Computed values

compound  space group  system  method  remark  result
monoclinic ZrSnS₄  P2₁  -  B3LYP  -  calculated largest spacing between adjacent energy levels near the Fermi level 1.916 eV; calculated gap between the highest occupied and lowest unoccupied levels 1.916 eV
monoclinic lead(II) titanate  C2/c  Ge substitutional on Pb (site 2 of 2), 1 in 8  DFT (PBEsol)  -  substitution energy E_sub 0.13 eV
Li2InSbSe4  I-4m2  (100) surface, 11.1 Å film  DFT-LDA  doubtful: it includes the strain energy of another functional's geometry  surface energy per unit area 0.36 J m-2
monoclinic PdNi₅Te₃Se₅  Cm  -  DFT (PBEsol)  -  formation enthalpy -0.29 eV/atom
triclinic RaI₄  P1̄  -  DFT (PBEsol)  -  calculated largest spacing between adjacent energy levels near the Fermi level 1.387 eV; calculated gap between the highest occupied and lowest unoccupied levels 1.387 eV
BaIrGa6  P4/mmm  -  HSE06 hybrid DFT  -  DOS within ~0.4 eV of EF 0.323 states/eV per atom
tetragonal ordered BaAl₂Si₁.₅Ge₀.₅  P4̄m2  -  MS0  -  DOS within ~0.4 eV of EF 0.298 states/eV per atom
orthorhombic ordered Hf₀.₅Zr₁.₅N(010)  Amm2  3.8 Å film  DFT (PBEsol)  -  surface energy per unit area 2.23 J m-2
tetragonal Cs₂MoOBr₅(100)  I4mm  11.2 Å film  HSE06 hybrid DFT  -  CBM depth below vacuum 4.31 eV
orthorhombic ordered ZrW₀.₅Mo₀.₅S₄  Pmm2  neutral S vacancy (next to 2 Mo and 1 Zr), 24-atom cell, from the pure elements  r2SCAN+SOC  doubtful: it includes the strain energy of another functional's geometry  formation energy 2.18 eV
trigonal FeNiAs  P31m  neutral Fe vacancy, 27-atom cell  DFT (PBEsol)  not the ground state  DOS within ~0.4 eV of EF 0.795 states/eV per atom; spin polarization near EF -45.15 %; total spin moment per cell 11.4 Bohr magnetons; max. atomic spin moment ms 1.846 Bohr magnetons
tetragonal Au₂Cu(001)  I4/mmm  21.9 Å film  AM05  -  work function 4.88 eV
tetragonal ordered Ta₀.₆₂₅Nb₀.₃₇₅C  P4/mmm  Pb substitutional on Ta (site 2 of 2), 1 in 10  r2SCAN meta-GGA  -  cell length a 6.378 Å; unit-cell parameter c 4.509 Å; mean distance between the dopant and its 6 nearest neighbours 2.340 Å; per-atom volume change ΔV/V0 2.706 %
cubic caesium sodium bismuth chloride  Fm3̄m  neutral Bi self-interstitial, 30-atom cell  SCAN+rVV10  doubtful  total spin moment per cell 0.334 Bohr magnetons; max. atomic spin moment ms 0.070 Bohr magnetons
triclinic bismuth orthotantalate  P1̄  Sr substitutional on Ta (site 1 of 2), 1 in 4  optB88-vdW  doubtful: it includes the strain energy of another functional's geometry  substitution energy E_sub 6.35 eV
WAlO4  P21/c  -  HISS  -  DOS within ~0.4 eV of EF 0.217 states/eV per atom
rock-salt indium monoarsenide  Fm3̄m  neutral As vacancy, 32-atom cell  HSE12s  -  DOS within ~0.4 eV of EF 0.379 states/eV per atom
rhombohedral Cu₂NbVO₆  R3  -  r2SCAN meta-GGA  doubtful  harmonic mean of the directional hole effective masses 3.586 m_e
tetragonal Ti₃Ir₂Pt(110)  P4/mmm  8.1 Å film  r2SCAN meta-GGA  -  DOS within ~0.2 eV of EF 0.993 states/eV per atom
tetragonal Mo₃Cr  P4/mmm  -  r2SCAN meta-GGA  doubtful  DOS within ~0.2 eV of EF 0.511 states/eV per atom
CdZnGe2As4  I-4  Ga substituting for Ge (site 2 of 2), 1 in 8  DFT (PBEsol)  -  substitution energy E_sub -0.16 eV
TaCoNi2  I-4m2  (100) surface, 5.4 Å film  MS-PBEl  -  DOS within ~0.2 eV of EF 1.230 states/eV per atom
orthorhombic calcium dioxide(100)  Pna2₁  3.5 Å film  r2SCAN meta-GGA  -  CBM depth below vacuum 2.12 eV
rhombohedral Ga₂AlBAs₄(112̄0)  R3m  7.7 Å film  sX-LDA  -  calculated smallest direct gap 1.595 eV